Calculated properties

[HSE06] 4H-carborundum (P63mc), mercury substituting for silicon (Hg_Si), 4H polytype, charge 0, spin 1, on the hexagonal site of Si, about Cs symmetry, nucleus: Hg with 4 C at 2.12 to 2.21 Å, part of the defect, 2.21 Å from the atom with the most spin (remark: the isotropic part lacks core polarization): smallest principal ¹⁹⁹Hg hyperfine interaction constant by absolute value = -881 MHz, intermediate-magnitude principal value of the ¹⁹⁹Hg hyperfine tensor = -882 MHz, principal ¹⁹⁹Hg hyperfine coupling largest in magnitude = -1167 MHz